First-principles data

Q: What does r²SCAN+rVV10 give for BeBrF (Cmc2₁, no. 36)?
A: The calculated minimum vertical gap of the isolated monolayer minus its band gap is 0.29 eV, the ionisation energy of a free-standing layer is 7.87 eV, the vacuum level difference across the freestanding monolayer is 0.00 eV, the calculated band gap increase from bulk to freestanding monolayer is 0.24 eV and the net magnetic moment per unit area of a freestanding monolayer is 0 μB per nm².

Task: estimate the r²SCAN+rVV10 result for CuLi₂TaTe₄ (P222, no. 16).
Answer: calculated minimum vertical gap of the isolated monolayer minus its band gap 0.37 eV, ionisation energy of a free-standing layer 5.49 eV, vacuum level difference across the freestanding monolayer 0.00 eV, calculated band gap increase from bulk to freestanding monolayer 0.19 eV and net magnetic moment per unit area of a freestanding monolayer 0 μB per nm²

Task: estimate the r²SCAN+rVV10 result for Co₃SbTe₃Ti₃ (R3m, no. 160) (orbitals: Co Sb Te Ti).
Answer: calculated minimum vertical gap of the isolated monolayer minus its band gap 0.34 eV, ionisation energy of a free-standing layer 4.64 eV, vacuum level difference across the freestanding monolayer 0.58 eV, calculated band gap increase from bulk to freestanding monolayer -0.03 eV and net magnetic moment per unit area of a freestanding monolayer 0 μB per nm²

Q: What does r²SCAN+rVV10 give for Ca2CuO2Br2 (I4/mmm)?
A: The calculated minimum vertical gap of the isolated monolayer minus its band gap is 0.53 eV, the ionisation energy of a free-standing layer is 5.90 eV, the vacuum level difference across the freestanding monolayer is 0.00 eV, the calculated band gap increase from bulk to freestanding monolayer is 0.00 eV and the net magnetic moment per unit area of a freestanding monolayer is 0 μB per nm².

Q: What does PBE give for Hg2GeSe4 (I-42m)?
A: The calculated minimum vertical gap of the isolated monolayer minus its band gap is 0.26 eV, the ionisation energy of a free-standing layer is 5.91 eV, the vacuum level difference across the freestanding monolayer is 0.00 eV, the calculated band gap increase from bulk to freestanding monolayer is 0.48 eV and the net magnetic moment per unit area of a freestanding monolayer is 0 μB per nm².

Q: What does r²SCAN+rVV10 give for ThOBr (R-3m)?
A: The calculated minimum vertical gap of the isolated monolayer minus its band gap is 0.06 eV, the ionisation energy of a free-standing layer is 3.90 eV, the vacuum level difference across the freestanding monolayer is 0.00 eV, the calculated band gap increase from bulk to freestanding monolayer is 0.09 eV and the net magnetic moment per unit area of a freestanding monolayer is 0 μB per nm².

Q: What does r²SCAN+D4 give for BiClTe (P6₃mc, no. 186) (orbitals: Bi Cl Te)?
A: The calculated minimum vertical gap of the isolated monolayer minus its band gap is 0.09 eV, the ionisation energy of a free-standing layer is 6.64 eV, the vacuum level difference across the freestanding monolayer is 0.98 eV, the calculated band gap increase from bulk to freestanding monolayer is 0.57 eV and the net magnetic moment per unit area of a freestanding monolayer is 0 μB per nm².

Task: estimate the vdW-DF3-opt2 result for Br₅NbO₃W (P1, no. 1).
Answer: calculated minimum vertical gap of the isolated monolayer minus its band gap 0.00 eV, ionisation energy of a free-standing layer 6.78 eV, vacuum level difference across the freestanding monolayer 0.02 eV, calculated band gap increase from bulk to freestanding monolayer -0.03 eV and net magnetic moment per unit area of a freestanding monolayer 0 μB per nm²

Q: What does r²SCAN+rVV10 give for 3R-MoTe2 (R3m)?
A: The calculated minimum vertical gap of the isolated monolayer minus its band gap is 0.00 eV, the ionisation energy of a free-standing layer is 5.08 eV, the vacuum level difference across the freestanding monolayer is 0.00 eV, the calculated band gap increase from bulk to freestanding monolayer is 0.26 eV and the net magnetic moment per unit area of a freestanding monolayer is 0 μB per nm².

Task: estimate the r²SCAN+rVV10 result for LiBO2 (Aem2).
Answer: calculated minimum vertical gap of the isolated monolayer minus its band gap 0.03 eV, ionisation energy of a free-standing layer 6.65 eV, vacuum level difference across the freestanding monolayer 0.00 eV, calculated band gap increase from bulk to freestanding monolayer -0.38 eV and net magnetic moment per unit area of a freestanding monolayer 0 μB per nm²

Q: What does r²SCAN+rVV10 give for C₄N₃Rh (Fmmm, no. 69)?
A: The calculated minimum vertical gap of the isolated monolayer minus its band gap is 0.00 eV, the ionisation energy of a free-standing layer is 4.71 eV, the vacuum level difference across the freestanding monolayer is 0.00 eV, the calculated band gap increase from bulk to freestanding monolayer is 0.16 eV and the net magnetic moment per unit area of a freestanding monolayer is 0 μB per nm².

Q: What does r²SCAN+D4 give for ClNO₄W₂ (Pm, no. 6)?
A: The calculated minimum vertical gap of the isolated monolayer minus its band gap is 1.09 eV, the ionisation energy of a free-standing layer is 7.53 eV, the vacuum level difference across the freestanding monolayer is 0.94 eV, the calculated band gap increase from bulk to freestanding monolayer is 0.02 eV and the net magnetic moment per unit area of a freestanding monolayer is 0 μB per nm².